1. 4H-SiC(0001)–H (one H per topmost Si) after I substitution at 6.1 sites per nm², 0.98 nm² cell: HSE06//r2SCAN+rVV10 (remark: on the hexagonally stacked one of this polytype's two terraces; r2SCAN+rVV10 missed its lab check on level shifts) VBM of the upper half of the slab vs. vacuum -5.63 eV, E_CBM − E_vac for the slab's top half -3.47 eV
2. initially bare anatase TiO2(001), after replacing 7.0 O per nm² by 2 F each, 1.28 nm² cell: HSE06//r2SCAN+rVV10 (remark: the starting surface has a lower form) VBM of the upper half of the slab vs. vacuum -10.28 eV, E_CBM − E_vac for the slab's top half -6.35 eV